Calculated properties

[DD-PBE0 on HSE06 geometries] silicon, Pt(Si)–B(Si) pair, charge 0, spin 1/2, about C3v symmetry, nucleus: Si with 4 Si at 2.35 to 2.40 Å, 3.64 Å from the atom with the most spin, mean of 3 alike (remark: the isotropic part lacks core polarization): A_iso(²⁹Si) = -30.3 MHz, ²⁹Si anisotropic hyperfine parameter b (with A∥ = a + 2b) = -5.56 MHz
[LAK + Boltzmann transport with a constant mean free path] Ni2YSi2 in No. 139, r2SCAN-optimized geometry (remark: the same calculation in r2SCAN missed its lab check; the mean Hall coefficient's sign depends on the scattering that is assumed): 295 K ordinary Hall coeff. (low field, B along a, − for electrons, + for holes) = 0.339 ×10⁻¹⁰ m³/C, low-field ordinary Hall coefficient R_H at 295 K for B ∥ c = -1.25 ×10⁻¹⁰ m³/C, ordinary Hall coefficient R_0 in the weak-field limit at 295 K, averaged over directions (negative for electron-like carriers) = -0.190 ×10⁻¹⁰ m³/C
[r2SCAN] interstitial H near the interface of amorphous HfO2 on amorphous InGa3Zn2O8, 3.8 Å into the amorphous HfO2 from interface 2, bonded to 1 O at charge +1, bonded to 3 Hf at charge -1 (remark: one site in one model; shallow levels aren't counted): thermodynamically stable charge state for all Fermi levels in the gap of amorphous InGa3Zn2O8 = 1 e
[DD-PBE0 on HSE06 geometries] wurtzite GaN in P63mc, N on Ga's site, charge -1, spin 1/2, about Cs symmetry, nucleus: Ga with 4 N at 1.92 to 1.99 Å, 2.75 Å from the atom with the most spin, mean of 2 alike (remark: the isotropic part lacks core polarization): Fermi contact term for ⁶⁹Ga = 181 MHz, anisotropic part (A∥ − a_iso)/2 of the ⁶⁹Ga hyperfine interaction = 10.2 MHz
[optB88-vdW//rev-vdW-DF2] reaction CH3NH* → CH2NH* + H* on Si-terminated ZrSi2(021) (axes c < a < b) (remark: the same calculation in rev-vdW-DF2 missed its lab check): activation energy from the adsorbed reactant = 1.47 eV
[r²SCAN+rVV10] P21/c monoclinic phase of Hf0.5Zr0.5O2 with Ba dopants at 3.12% of cation sites and charge-neutralizing O vacancies at 1.56% of sites, on a (001) polar-phase template at -3% epitaxial strain, in its own energetically favored orientation, one Zr16Hf15BaO63 quasirandom configuration: average dynamical charge of Ba, Born (transverse) = 2.91 e, average dynamical charge of Hf, Born (transverse) = 5.19 e, average dynamical charge of Zr, Born (transverse) = 5.26 e, average dynamical charge of O, Born (transverse) = -2.62 e
[ωB97M-V//ωB97X-D3(BJ)] gaseous Ru(N2), name: (dinitrogen)ruthenium (remark: not checked against measurements): IP_vert = 7.15 eV, adiabatic ionization energy = 6.81 eV
[r²SCAN ΔSCF on r²SCAN+rVV10 geometries] β-Si3N4(0001) with 6.0 NH2 and 6.0 NH per nm², Cl atom (in Cl4H2NSi2; bonded to Si; Cl-Si 2.09 Å) of the adsorbed product of the step N-Si(SiCl3)Cl2* + NH3 → N-Si(SiCl3)Cl(NH2)* + HCl (earlier: Si2Cl6 binds at N-H and loses Cl as HCl; SiCl3 = trichlorosilyl), coverage 0.67 per nm² (remark: its lab check passed, but had no case like this; the product may have lower forms): Cl 2p3/2 XPS peak position on a binding-energy scale zeroed at the adsorbate-free surface's vacuum level and calibrated with one measured line = 203.77 eV
[r²SCAN+rVV10] isolated slab with 8 metal-atom layers built from bulk P42/nmc Hf0.5Zr0.5O2 in the (100) orientation, hkl relative to a 3.6 Å × 3.6 Å × 5.2 Å cell, alternating Hf and Zr cation planes, each surface covered with 4 H2O per 37 Å² cell (remark: not checked against measurements): average Bader charge on the cations of cation plane 1, counting inwards from the surface (mean of the two sides) = 2.66 e, average Bader charge on the cations of cation plane 2, counting inwards from the surface (mean of the two sides) = 2.69 e, average Bader charge on the cations of cation plane 3, counting inwards from the surface (mean of the two sides) = 2.68 e, average Bader charge on the cations of cation plane 4, counting inwards from the surface (mean of the two sides) = 2.68 e
[r2SCAN] P_Ru substitutional defect at the coincidence-site interface of RuAl(110) and TiN(111) with Ti termination of TiN, 1 solute per 1.64 nm², 13:21 surface unit cell match, twist angle 11.3°, TiN strain 1.7% and -1.2% (remark: not checked against measurements; an idealized interface, with no sites tried inside the TiN; a lower, rearranged form isn't counted; the conductor would break within itself first): E_seg^FS, substitutional solute from bulk RuAl to the RuAl fracture surface (negative = bound) = -2.09 eV
[HSE06 on r²SCAN+rVV10 geometries] an antiparallel bilayer of PtS2 in AbC AcB stacking, at -2% biaxial strain, sites lettered from the bottom, anions in capitals (remark: not checked against measurements): mean on-site electrostatic potential of the top layer with respect to that of the bottom layer = 78.3 mV
[DD-PBE0] interstitial O in amorphous In-Ga-Zn oxide (In:Ga:Zn = 2:1:1), at a site where it rests at charge 0 as a peroxide ion, with O bonded to In at 2.25 Å, In at 2.34 Å, and O bonded to In at 2.23 Å, In at 2.29 Å, In at 2.30 Å (remark: a learned potential made the glass; not checked against measurements, and a related check on crystals missed; a single hole may be bound too weakly; one site in one model; a lower form of another sort isn't counted): E_CBM - E(0/−1) = 0.67 eV, E_CBM - E(−1/−2) = 1.47 eV, E(0/−1) - E_VBM = 2.31 eV, E(−1/−2) - E_VBM = 1.50 eV
[HSE06-D3(BJ)//r²SCAN+rVV10] a-Al2O3 (7.2 OH/nm²), trimethylgallium adsorbed on a full inhibitor layer of (dimethylamino)trimethylsilane (bound by SiMe3(NMe2) + H* → SiC3H9* + C2H7N; 2.7 per nm²), less one molecule per cell,, 1.11 nm² of surface per supercell (remark: not checked against measurements; one patch of a glass that a learned potential made; the slab has a lower form): molecular E_ads, negative for exothermic adsorption = -1.31 eV
[r²SCAN+rVV10] monoclinic (P21/c) HfO2 with Si on 6.25% of the cation sites, clamped to the polar phase's (111) plane at +1% biaxial strain, in its own lowest orientation, one quasi-random Hf30Si2O64 cell (remark: the monoclinic phase is strongly distorted): average dynamical charge of Si, Born (transverse) = 3.84 e, average dynamical charge of Hf, Born (transverse) = 5.19 e, average dynamical charge of O, Born (transverse) = -2.55 e
[CCSD(T)//ωB97X-D3(BJ)] the gas-phase dissociative ionization e⁻ + GeF(OH)3 → Ge(OH)3 + F⁺ + 2 e⁻ (remark: not checked against measurements): 0 K thermochemical limit for the reaction = 22.94 eV
[rev-vdW-DF2//r²SCAN+rVV10] hydroxylated α-cristobalite SiO2(101) surface with a single-silanol density of 4.9 OH/nm², etch step (*NH)2(*O)SiF + HF(g) → (*NH)(*O)SiF2···*NH2 (HF adding across the Si-N back bond; NH in place of two of the site's O neighbours), periodic surface cell, 1.63 nm² in area (remark: r2SCAN+rVV10 missed its lab check on barriers; a lower path may exist): barrier height measured from the adsorbed state = 0.87 eV, transition-state energy relative to the separated reactants = 0.32 eV, activation barrier in the reverse direction = 0.66 eV